Task: estimate the GGA-PBEsol result for Al1 Ga1 Sb2 (#156).
Answer: mass density 4.878 g/cm^3, average nearest-neighbor distance ⟨d_NN⟩ 2.656 Å, unit cell dimension a 4.330 Å, cell parameter along the c axis 7.133 Å and average distance from the Sb site to its 4 nearest neighbors 2.659 Å